[r2SCAN] La3Pd2Au3 [Cmcm]: V/N = 24.1 Å3/atom
[BEEF-vdW] ordered Ba0.5Sr0.5Tl2S2 [P2/m]: V/N = 33.6 Å3/atom